## trigonal Al3Ni2 (P-3m1), vacancy-assisted Zr migration, on the Al sublattice, in a pair with one Al vacancy
RPBE on r2SCAN geometries results
remark: not checked against measurements; an upper bound; activation energies built on it missed their lab check
migration energy in the (001) plane: 1.30 eV
upper limit on the migration energy for diffusion in all three dimensions: 1.59 eV
E_saddle,max (solute hops) − E_min (solute–vacancy pair): 0.43 eV